Simulation summary

* aqueous [WO2Cl(OH)2(H2O)]⁻ + H⁺ + e⁻ → [WOCl(OH)3(H2O)]⁻: PBE0-D3(BJ)/SMD//B3LYP-D4 with no outer waters (remark: the same calculation in ωB97M-V/SMD missed its lab check; the method's mean absolute error on like measurements is 0.38 V) standard half-cell reduction potential versus SHE -0.48 V
* one-electron reduction of aqueous [WO2F(OH)2(H2O)]⁻ to [WOF(OH)4]²⁻: PBE0-D3(BJ)/SMD//B3LYP-D4 with 12 explicit outer waters (remark: the method's mean absolute error on like measurements is 0.19 V) standard half-cell reduction potential versus SHE -1.08 V